First-principles data

PBEsol on HSE06 geometries gives Ta on Hf's site next to Y on Zr's site in HfZrO4 (Pc) (polar orthorhombic phase, Hf and Zr in alternate (001) planes, charge +1, spin 1/2, about C1 symmetry, nucleus: Hf with 7 O at 2.09 to 2.26 Å, 2.11 Å from the atom with the most spin) (remark: a lower, rearranged state exists) a local spin population from Voronoi analysis of -0.008 electrons.

r²SCAN on HSE06 geometries gives a W_Hf-H_i pair in m-hafnium(IV) oxide (charge 0, spin 1/2, about C1 symmetry, nucleus: W with 1 H at 1.64 Å and 7 O at 2.01 to 2.23 Å, part of the defect and with the most spin) a local spin population from Voronoi analysis of 0.763 electrons.

hybrid DFT (HSE06) predicts that a N_O-N_O pair in cassiterite (tin(IV) oxide) (charge +2, spin 1, about C1 symmetry, nucleus: Sn with 5 O at 2.01 to 2.06 Å and 1 N at 2.34 Å, 2.34 Å from the atom with the most spin) has a local spin population from Voronoi analysis of 0.033 electrons, a l = 0 projected spin population in the atom's PAW sphere of 0.011 electrons, a site-projected net spin of p character (PAW sphere) of 0.016 electrons, an integrated d spin density inside the atomic PAW sphere of 0.014 electrons and a f-projected spin magnetization within the atom's PAW sphere of 0.003 electrons.

r²SCAN on HSE06 geometries predicts that an Al_Si-Si_C pair in 4H-carborundum (4H polytype, charge 0, spin 1/2, on the quasi-cubic site of C and the quasi-cubic site of Si, about C3v symmetry, nucleus: C with 4 Si at 1.87 to 1.89 Å, 5.86 Å from the atom with the most spin, mean of 6 alike) has a local spin population from Voronoi analysis of 0.005 electrons.